Q: What does DFT-r2SCAN give for Nb1 Si1 Zr1 (I4/mmm, #139)?
A: The energy above competing phases is 8 meV/atom and the states at Fermi level is 0.45 per eV per atom.

Task: estimate the r²SCAN+rVV10 result for Ge1 P2 Si1 (P3m1, #156).
Answer: theoretical band gap 0.33 eV

Task: estimate the DFT-PBEsol result for Li1 Mg2 Pt1 (Fm-3m, #225) (wavelength: 800, thickness: 10).
Answer: least plasma energy over polarisations 6.75 eV, ratio of the second-greatest to the greatest of the three principal plasma energies 1, reflectance at 800 nm 84 %, plasmonic quality −ε1/ε2 at 800 nm 1.88, lightness L* 88 and redness a* -6

Task: estimate the Boltzmann equation in PET-MAD (on a structure that the potential relaxed and DFT didn't) result for MgTiO2 (R3m) (temperature: 300).
Answer: free path beyond which half of the heat is carried at 300 K by the Boltzmann equation in a learned potential 25.2 nm

Task: estimate the DD-r²SCANH with spin-orbit coupling result for Sr3WO6 (P21/c).
Answer: excess of the least direct gap over the band gap by DD-r2SCANH 0.19 eV

Task: estimate the DFT-PBE result for Ra2Pd2Ag (Immm).
Answer: density 8.82 g/cm³, cohesive energy 2.91 eV/atom and states at Fermi level 0.39 per eV per atom

Task: estimate the r²SCAN+rVV10 result for GeAsSe (Amm2).
Answer: density 4.82 g/cm³, energy above competing phases 79 meV/atom and cohesive energy 3.40 eV/atom
Measurements on GeAsSe (Pnna) find a density of 5.03 g/cm³ (X-ray density, X-ray diffraction).

Task: estimate the r²SCAN, of the electrons alone, at long wavelengths result for Br2 Se2 Sn3 (R-3m, #166).
Answer: birefringence 0.999 and refractive index 3.468

Q: What does strained cells' levels (r²SCAN, without spin-orbit coupling) give for KTaN2 (I-42d) (temperature: 300, bands: hse06, carriers: holes, doping: 19)?
A: The holes' deformation potential is 3.1 eV.

Q: What does DFT-r2SCAN give for L10 CoPd?
A: The formation energy is 0.06 eV per atom.

Task: estimate the PET-MAD, in a cluster expansion on structures that the potential relaxed and DFT didn't result for Ba3 Bi2 I1 Pt2 (R-3m, #166) (pair: Bi Pt).
Answer: disordering temperature by a learned potential's cluster expansion 2093 K, temperature of full disorder by a learned potential's cluster expansion 2235 K, share of antisites at 1000 K by a learned potential's cluster expansion 0.0 % and ordering energy by a learned potential's cluster expansion 84 meV per atom

Q: What does DFT-PBEsol give for Co1 Ga1 Rh2 (Fm-3m, #225)?
A: The phonon-limited resistivity at 300 K along the best direction is 6.33 μΩ cm, the mean spin polarisation of a current that phonons alone scatter is 95 %, the size of the mean spin polarisation of a current that phonons alone scatter is 95 % and the largest spin polarisation along any direction of a current that phonons alone scatter is 95 %.

Task: estimate the DFT-r2SCAN result for B2 O6 Rb1 V1 (Cc, #9).
Answer: volume 13.2 Å³ per atom

Task: estimate the r²SCAN+rVV10, for one domain at 0 K result for K1 P2 S6 Sb1 (P2_1, #4).
Answer: size of the longitudinal piezoelectric coefficient d along c 0.0 pC/N

Task: estimate the DFT-r2SCAN result for Te7 Tl9 (C2/m, #12) (element: Te).
Answer: mean screening shift of Te 3d5/2 0.18 eV

Q: What does r²SCAN, averaged at 300 K give for PbBr2 (lead bromide) (Fm-3m, #225)?
A: The mean hole mass is 1.14 mₑ.

Q: What does DFT-HSE06 give for As2 Cd1 Mg2 (P-3m1, #164)?
A: The volume is 22.0 Å³ per atom.

Q: What does DFT-r2SCAN give for CaV2O6 (I4/mmm)?
A: The magnetic moment is 0.00 μB per atom.

Task: estimate the G0W0 with spin-orbit coupling result for RbBr3 (Pnma).
Answer: theoretical band gap 4.45 eV

Q: What does DFT-HSE06 give for Ge2 O3 Rb2 (R-3m, #166)?
A: The theoretical band gap is 2.15 eV.

Task: estimate the r²SCAN, of the electrons alone, at long wavelengths result for Ba2 Cu2 S5 Zr1 (C2/m, #12).
Answer: birefringence 0.431 and refractive index 2.818

Task: estimate the time-dependent LDA result for Ba1 Be2 Cl6 (C2, #5).
Answer: main peak of electron energy loss by TDDFT 23.4 eV

Q: What does DFT-r2SCAN give for ZnFeInO4 (R3m)?
A: The magnetic moment is 0.00 μB per atom.

Task: estimate the DFT-r2SCAN result for F2 O3 Pt2 (C2/m, #12).
Answer: density 9.10 g/cm³ and cohesive energy 3.95 eV/atom